Crystal & Symmetry & Case & Functional & Remark & Highest stable charge [e] & Lowest stable charge [e] \\
\hline
InAl7N8 & Cm & Ag substituting for Al, ordered alloy, Wyckoff position 2a, coordinated by 4 N at an average distance of 1.91 Å & r2SCAN with HSE06 band edges & a further charge may be stable & 0.00 & -2 \\